We ran r2SCAN+rVV10 on Rb2AuAsS4 (P21/m) and found that its electrons per atom (filled shells, As 4p) is 2.8, its electrons per atom (filled shells, S 3p) is 4.7 and its band centre from the valence band top (filled shells, S 3p) is -2.27 eV.
We ran r2SCAN meta-GGA on LaYRuPd (F-43m) and found that its unscreened plasma energy of free electrons is 3.57 eV, its lowest plasmon is 10.28 eV, its plasmonic quality −ε1/ε2 at 633 nm is 0.20, its sunlight absorbed by an opaque piece is 41 %, its daylight through a 10 nm film is 28 % and its mean interband ε2 from 800 to 2500 nm is 43.
We ran r2SCAN meta-GGA on Am2Hf2O7 pyrochlore and found that its volume is 13.6 Å³/atom.
We ran r2SCAN meta-GGA on LaMnPt2 (R-3m) and found that its electrons per atom (filled shells, La 5d) is 2.1, its band centre from the Fermi level (filled shells, La 5d) is -2.76 eV, its electrons per atom (filled shells, La 4f) is 0.2, its band centre from the Fermi level (filled shells, La 4f) is -2.26 eV, its electrons per atom (filled shells, Mn 3d) is 5.4 and its band centre from the Fermi level (filled shells, Mn 3d) is -3.29 eV.
When RbGaCl4 (Pnma) is calculated with r2SCAN+rVV10, the mean Bader charge (Rb) is 0.90 e, the mean Bader charge (Ga) is 1.66 e and the mean Bader charge (Cl) is -0.64 e.
When Ca2AgN (Cmcm) is calculated with r2SCAN meta-GGA, the volume is 20.2 Å³/atom.
When EuGaSn (P63/mmc) is calculated with r2SCAN meta-GGA, the states at the Fermi level is 0.22 per eV per atom.
We ran r2SCAN meta-GGA on Ag2Au3In (Pmmn) and found that its interband ε2 (0.5 eV) is 120, its interband ε2 (0.75 eV) is 70, its interband ε2 (1 eV) is 37, its interband ε2 (1.25 eV) is 23, its interband ε2 (1.5 eV) is 13 and its interband ε2 (2 eV) is 6.1.
We ran r2SCAN meta-GGA on La2Zn3Al5 (Ibam) and found that its shear modulus is 50.5 GPa, its Young's modulus is 125 GPa, its Poisson ratio is 0.23, its density is 5.03 g/cm³, its hydrostatic bulk modulus is 78.0 GPa and its universal anisotropy index is 0.61.
When CrZrO4 (P1) is calculated with r2SCAN+U, the mean Bader charge (Cr) is 2.09 e, the mean Bader charge (Zr) is 2.73 e and the mean Bader charge (O) is -1.21 e.
We ran r2SCAN meta-GGA on Sc2PtAu6 (C2/m) and found that its electrons per atom (filled shells, Sc 3d) is 1.9, its band centre from the Fermi level (filled shells, Sc 3d) is -3.13 eV, its electrons per atom (filled shells, Pt 5d) is 9.1, its band centre from the Fermi level (filled shells, Pt 5d) is -3.49 eV, its electrons per atom (filled shells, Au 5d) is 9.7 and its band centre from the Fermi level (filled shells, Au 5d) is -4.82 eV.
We ran HSE06 hybrid DFT on FeAl4O7 (Cmcm) and found that its sizes of the largest moments within atomic spheres (Fe) is 3.46 μB.
When Nb4Ga2N (Pbam) is calculated with r2SCAN meta-GGA, the reflectance (450 nm) is 52 %, the reflectance (550 nm) is 53 %, the reflectance (633 nm) is 53 % and the reflectance (650 nm) is 53 %.
We ran r2SCAN meta-GGA on zirconium diarsenide (ZrAs2) (P4/nmm) and found that its mean interband ε2 from 800 to 2500 nm is 17.
When TaPt3Zn2 (P4/mmm) is calculated with r2SCAN meta-GGA, the states at the Fermi level per eV per atom of its element (Ta 5d) is 0.80, the states at the Fermi level per eV per atom of its element (Pt 5d) is 0.21 and the states at the Fermi level per eV per atom of its element (Zn 3d) is 0.008.
When C24H18N4O6PdS2 (P-1) is calculated with r2SCAN+rVV10, the electrons per atom (filled shells, N 2p) is 3.8, the band centre from the valence band top (filled shells, N 2p) is -4.79 eV, the electrons per atom (filled shells, H 1s) is 0.7, the band centre from the valence band top (filled shells, H 1s) is -5.81 eV, the electrons per atom (filled shells, Pd 4d) is 8.7 and the band centre from the valence band top (filled shells, Pd 4d) is -1.63 eV.
When C18H15Br2Sb (Fdd2) is calculated with r2SCAN+rVV10, the nearest neighbours (C–H) is 1.08 Å, the nearest neighbours (C–C) is 1.39 Å, the nearest neighbours (C–Sb) is 2.11 Å and the nearest neighbours (Sb–Br) is 2.66 Å.
We ran r2SCAN meta-GGA on La6Zn5In (Cmmm) and found that its states at the Fermi level per eV per atom of its element (La 5d) is 1.56, its states at the Fermi level per eV per atom of its element (La 4f) is 0.15, its states at the Fermi level per eV per atom of its element (Zn 3d) is 0.020, its states at the Fermi level per eV per atom of its element (In 5s) is 0.047 and its states at the Fermi level per eV per atom of its element (In 5p) is 0.83.
We ran HSE06 hybrid DFT on NdCrAsO (P4/nmm) (remark: 4f levels left out) and found that its computed band gap is 0.00 eV.
When V2MoPt (P4/mmm) is calculated with r2SCAN meta-GGA, the mean Bader charge (V) is 1.00 e, the mean Bader charge (Mo) is -0.27 e and the mean Bader charge (Pt) is -1.74 e.
When BaZnSn2 (Cmcm) is calculated with r2SCAN meta-GGA, the mean Bader charge (Ba) is 1.25 e, the mean Bader charge (Zn) is -0.12 e and the mean Bader charge (Sn) is -0.57 e.
We ran r2SCAN meta-GGA on Pt3Cu4Au2 (C2/m) and found that its energy of formation is -0.10 eV/atom.
When V9O22 (P21/m) is calculated with r2SCAN+U (remark: metallic, and in good metals electrons carry most of the heat), the bulk over shear modulus is 1.79, the longitudinal sound speed is 6.03 km/s, the transverse sound speed is 3.41 km/s, the mean sound speed is 3.80 km/s, the Debye temperature is 490 K and the minimum lattice thermal conductivity is 1.3 W/(m K).
When Ag4Cl3F2 (C2/c) is calculated with r2SCAN meta-GGA, the states at the Fermi level per eV per atom of its element (Ag 4d) is 0.29, the states at the Fermi level per eV per atom of its element (Cl 3p) is 0.24 and the states at the Fermi level per eV per atom of its element (F 2p) is 0.17.
When Mg2Co6C (Fm-3m) is calculated with r2SCAN meta-GGA, the volume is 11.3 Å³/atom.
We ran r2SCAN meta-GGA on HgZr4(PO4)6 (R-3) and found that its volume is 14.7 Å³/atom.
We ran r2SCAN meta-GGA on YMg2Cr3S8 (R-3m) and found that its net moment is 0.00 μB/atom.
We ran r2SCAN+rVV10 on Rb2Li2PuTe4 (C2/m) and found that its volume is 33.2 Å³/atom.
We ran r2SCAN+rVV10 on Ba2GeN (Pnma) and found that its magnetisation is 0.042 T and its spin polarisation at Fermi level is -20 %.
We ran r2SCAN meta-GGA on SrPd4SnP2 (P4/mmm) and found that its unscreened plasma energy of free electrons is 4.69 eV, its least unscreened plasma energy over polarisations is 3.96 eV, its lowest plasmon is 14.17 eV, its plasmonic quality −ε1/ε2 at 633 nm is 0.57, its sunlight absorbed by an opaque piece is 43 % and its daylight through a 10 nm film is 46 %.
When C2H5FeN2O2S (P21/c) is calculated with HSE06 hybrid DFT, the computed least direct gap is 3.41 eV.
We ran HSE06 hybrid DFT on TiVO4 (Cmmm) and found that its computed band gap is 2.26 eV.